First-principles data

Compound  System  Functional  Remark  Result
Cl on O's site in amorphous Ga-Zn oxide (Ga:Zn = 5:1)  mean over sites  HSE06 (relaxed in HSE06) + transition-state theory with r2SCAN prefactors  a learned potential made the glass; not checked against measurements; a lower hop is often missed; one hop doesn't show how mobile it is  log10 of the lowest-barrier hop's rate per second (charge +1, Cl moves to another place, at 100 °C) -9.3; log10 of the lowest-barrier hop's rate per second (charge +1, Cl moves to another place, at 250 °C) -2.9; log10 of the lowest-barrier hop's rate per second (charge +1, Cl moves to another place, at 400 °C) 0.6
interstitial hydrogen in amorphous indium gallium zinc oxide (In:Ga:Zn = 1:1:2)  mean value over the sites  HSE06 + transition-state theory with r2SCAN prefactors  a learned potential made the glass; not checked against measurements; leaves out hops that are too fast for the theory, which lowers the mean  log10 of the lowest-barrier hop's rate per second (charge +1, the proton moves to another O, at 400 °C) 8.1
interstitial hydrogen in amorphous indium magnesium zinc oxide (In:Mg:Zn = 3:1:2)  mean value over the sites  DD-PBE0 + transition-state theory with r2SCAN prefactors  a learned potential made the glass; not checked against measurements; in r2SCAN it would probably ionise first at some sites  log10 of the lowest-barrier hop's rate per second (charge -1, H moves among the metals, at 100 °C) 3.7; log10 of the lowest-barrier hop's rate per second (charge -1, H moves among the metals, at 250 °C) 6.5; log10 of the lowest-barrier hop's rate per second (charge -1, H moves among the metals, at 400 °C) 8.0
hydrogen interstitial in low-density a-InGaZnO4 with a density of 4.75 g cm⁻³  mean value over the sites  HSE06 (relaxed in HSE06) + transition-state theory with r2SCAN prefactors  a learned potential made the glass; not checked against measurements; leaves out hops that are too fast for the theory, which lowers the mean  log10 of the lowest-barrier hop's rate per second (charge +1, the proton moves to another O, at 250 °C) 6.2; log10 of the lowest-barrier hop's rate per second (charge +1, the proton moves to another O, at 400 °C) 7.7
substitutional chlorine impurity (Cl_O) in an amorphous oxide of In and Zn in the atomic ratio 1:1  mean value over the sites  DD-PBE0 + transition-state theory with r2SCAN prefactors  a learned potential made the glass; not checked against measurements; a lower hop is often missed; one hop doesn't show how mobile it is  log10 of the lowest-barrier hop's rate per second (charge +1, Cl moves to another place, at 100 °C) -15.2; log10 of the lowest-barrier hop's rate per second (charge +1, Cl moves to another place, at 250 °C) -7.1; log10 of the lowest-barrier hop's rate per second (charge +1, Cl moves to another place, at 400 °C) -2.6
F on O's site in amorphous In-Ga-Zn oxide (In:Ga:Zn = 3:1:2)  mean over sites  HSE06 (relaxed in HSE06) + transition-state theory with r2SCAN prefactors  a learned potential made the glass; not checked against measurements; a lower hop is often missed; one hop doesn't show how mobile it is  log10 of the lowest-barrier hop's rate per second (charge +1, F moves to another place, at 100 °C) -3.6; log10 of the lowest-barrier hop's rate per second (charge +1, F moves to another place, at 250 °C) 1.0; log10 of the lowest-barrier hop's rate per second (charge +1, F moves to another place, at 400 °C) 3.5
an O vacancy holding two H in amorphous In-Zn oxide (In:Zn = 1:2)  mean over sites  DD-PBE0 + transition-state theory with r2SCAN prefactors  a learned potential made the glass; not checked against measurements; a larger cell would probably lower r2SCAN's barrier at some sites  log10 of the lowest-barrier hop's rate per second (charge 0, from two H on metals to one H on metal and a hydroxyl, at 100 °C) -1.6
two H trapped at one O vacancy in amorphous In–Ga–Zn–O with an In:Ga:Zn cation ratio of 3:2:1  mean value over the sites  HSE06 + transition-state theory with r2SCAN prefactors  a learned potential made the glass; not checked against measurements; in r2SCAN it would probably ionise first at some sites  log10 of the lowest-barrier hop's rate per second (charge 0, from two H on metals to one H on metal and a hydroxyl, at 100 °C) -2.4; log10 of the lowest-barrier hop's rate per second (charge 0, from two H on metals to one H on metal and a hydroxyl, at 250 °C) 2.0; log10 of the lowest-barrier hop's rate per second (charge 0, from two H on metals to one H on metal and a hydroxyl, at 400 °C) 4.4
oxygen vacancy in amorphous indium–gallium oxide (In:Ga atomic ratio 1:2)  mean value over the sites  DD-PBE0 + transition-state theory with r2SCAN prefactors  a learned potential made the glass; not checked against measurements; leaves out hops that are too fast for the theory, which lowers the mean  log10 of the lowest-barrier hop's rate per second (charge +2, the vacancy moves, at 100 °C) 2.3; log10 of the lowest-barrier hop's rate per second (charge +2, the vacancy moves, at 250 °C) 5.2; log10 of the lowest-barrier hop's rate per second (charge +2, the vacancy moves, at 400 °C) 6.9
molecule of N2 occupying an interstice in an amorphous oxide of Ga and Zn in the atomic ratio 1:2  mean over sites beside voids  HSE06 (relaxed in HSE06) + transition-state theory with r2SCAN prefactors  a learned potential made the glass; not checked against measurements; a lower hop is often missed; one hop doesn't show how mobile it is  log10 of the lowest-barrier hop's rate per second (charge 0, N2 moves to another place, at 100 °C) -9.9; log10 of the lowest-barrier hop's rate per second (charge 0, N2 moves to another place, at 250 °C) -3.6; log10 of the lowest-barrier hop's rate per second (charge 0, N2 moves to another place, at 400 °C) -0.2
H interstitial defect in a-In-Ga-Sn-Zn-O (In:Ga:Sn:Zn = 2:1:1:2 at.)  mean value over the sites  HSE06 (relaxed in HSE06) + transition-state theory with r2SCAN prefactors  a learned potential made the glass; not checked against measurements; in r2SCAN it would probably ionise first at some sites  log10 of the lowest-barrier hop's rate per second (charge -1, H moves among the metals, at 100 °C) 0.3; log10 of the lowest-barrier hop's rate per second (charge -1, H moves among the metals, at 250 °C) 4.0; log10 of the lowest-barrier hop's rate per second (charge -1, H moves among the metals, at 400 °C) 6.1
H at an interstitial site in amorphous In-Ga oxide (In:Ga = 1:5 at. ratio)  mean value over the sites  HSE06 (relaxed in HSE06) + transition-state theory with r2SCAN prefactors  a learned potential made the glass; not checked against measurements; a larger cell would probably lower r2SCAN's barrier at some sites  log10 of the lowest-barrier hop's rate per second (charge -1, from H on metal to a hydroxyl, at 100 °C) -1.9
oxygen vacancy in amorphous indium–gallium oxide (In:Ga atomic ratio 1:1)  mean value over the sites  r2SCAN + transition-state theory  a learned potential made the glass; not checked against measurements  log10 of the lowest-barrier hop's rate per second (charge +2, the vacancy moves, at 100 °C) 4.2
O at an interstitial site in amorphous In-Ga oxide (In:Ga = 2:1 at. ratio)  mean value over the sites  DD-PBE0 + transition-state theory with r2SCAN prefactors  a learned potential made the glass; not checked against measurements; it may sooner change its charge at some sites; a lower hop is often missed  log10 of the lowest-barrier hop's rate per second (charge -2, the spare oxide ion moves on, at 100 °C) 2.1; log10 of the lowest-barrier hop's rate per second (charge -2, the spare oxide ion moves on, at 250 °C) 5.3; log10 of the lowest-barrier hop's rate per second (charge -2, the spare oxide ion moves on, at 400 °C) 7.0
oxygen vacancy in amorphous indium–gallium–zinc oxide (In:Ga:Zn atomic ratio 2:1:1)  mean value over the sites  r2SCAN + transition-state theory  a learned potential made the glass; not checked against measurements; leaves out hops that are too fast for the theory, which lowers the mean  log10 of the lowest-barrier hop's rate per second (charge +2, the vacancy moves, at 250 °C) 7.1; log10 of the lowest-barrier hop's rate per second (charge +2, the vacancy moves, at 400 °C) 8.4
oxygen vacancy in amorphous indium–gallium–zinc oxide (In:Ga:Zn atomic ratio 10:1:1)  mean value over the sites  DD-PBE0 + transition-state theory with r2SCAN prefactors  a learned potential made the glass; not checked against measurements; only 11 of 28 sites gave a value; in r2SCAN it would probably ionise first at most sites; a larger cell would probably lower r2SCAN's barrier at most sites  log10 of the lowest-barrier hop's rate per second (charge 0, the vacancy moves, at 100 °C) -12.7; log10 of the lowest-barrier hop's rate per second (charge 0, the vacancy moves, at 400 °C) -0.9
one H sitting in an O vacancy of amorphous In-Ta oxide having In:Ta = 5:1  mean value over the sites  HISS + transition-state theory with r2SCAN prefactors  a learned potential made the glass; not checked against measurements; in r2SCAN it would probably ionise first at some sites  log10 of the lowest-barrier hop's rate per second (charge +1, H moves among the metals, at 100 °C) -3.8; log10 of the lowest-barrier hop's rate per second (charge +1, H moves among the metals, at 250 °C) 1.1; log10 of the lowest-barrier hop's rate per second (charge +1, H moves among the metals, at 400 °C) 3.8
an O vacancy holding one H in amorphous In-Hf-Zn oxide (In:Hf:Zn = 3:1:2)  mean over sites  HISS + transition-state theory with r2SCAN prefactors  a learned potential made the glass; not checked against measurements  log10 of the lowest-barrier hop's rate per second (charge +1, H moves among the metals, at 100 °C) -4.1; log10 of the lowest-barrier hop's rate per second (charge +1, H moves among the metals, at 250 °C) 0.9; log10 of the lowest-barrier hop's rate per second (charge +1, H moves among the metals, at 400 °C) 3.7
H at an interstitial site in amorphous Ga-Zn oxide (Ga:Zn = 1:1 at. ratio)  mean value over the sites  HSE06 (relaxed in HSE06) + transition-state theory with r2SCAN prefactors  a learned potential made the glass; not checked against measurements; in r2SCAN it would probably ionise first at some sites; a larger cell would probably lower r2SCAN's barrier at some sites  log10 of the lowest-barrier hop's rate per second (charge -1, from H on metal to a hydroxyl, at 250 °C) 0.8
one H sitting in an O vacancy of amorphous In-Hf oxide having In:Hf = 5:1  mean value over the sites  DD-PBE0 + transition-state theory with r2SCAN prefactors  a learned potential made the glass; not checked against measurements; in r2SCAN it would probably ionise first at some sites  log10 of the lowest-barrier hop's rate per second (charge +1, H moves among the metals, at 100 °C) -3.7; log10 of the lowest-barrier hop's rate per second (charge +1, H moves among the metals, at 250 °C) 1.0; log10 of the lowest-barrier hop's rate per second (charge +1, H moves among the metals, at 400 °C) 3.5
interstitial fluorine in amorphous indium gallium zinc oxide (In:Ga:Zn = 2:3:1)  mean value over the sites  r2SCAN + transition-state theory  a learned potential made the glass; not checked against measurements; a lower hop is often missed; one hop doesn't show how mobile it is  log10 of the lowest-barrier hop's rate per second (charge -1, F moves to another place, at 100 °C) -2.1; log10 of the lowest-barrier hop's rate per second (charge -1, F moves to another place, at 250 °C) 2.1; log10 of the lowest-barrier hop's rate per second (charge -1, F moves to another place, at 400 °C) 4.5
an interstitial H2 molecule in amorphous In2O3  mean over sites beside voids  r2SCAN + transition-state theory  a learned potential made the glass; not checked against measurements  log10 of the lowest-barrier hop's rate per second (charge 0, H2 moves to another place, at 100 °C) 2.7; log10 of the lowest-barrier hop's rate per second (charge 0, H2 moves to another place, at 250 °C) 5.5; log10 of the lowest-barrier hop's rate per second (charge 0, H2 moves to another place, at 400 °C) 7.1